Simulation summary

V_O near the m-HfO2(001)/a-SiO2 interface, located in the monoclinic-phase HfO2, 2.5 Å off interface #1 by TASK (remark: one site in one model; shallow levels aren't counted) -> stable charge state (EF at VBM of monoclinic HfO2) 2 e, lowest-formation-energy charge state for EF at the conduction band edge of m-HfO2 -2 e